Calculated properties

r2SCAN+rVV10 predicts that BEt3 adsorbed on α-cristobalite SiO2(101) with 4.9 single silanols per nm² (molecular adsorption, coverage 0.61 nm⁻²) has a shortest non-bonded adsorbate B to surface O distance of 2.23 Å and a maximum adsorption-induced B–C bond length change of 0.022 Å.